Calculated properties

Ge3SiO8 (space group P2) by CHGNet 0.3.0 (machine-learned potential) => V/N 9.1 Å³/atom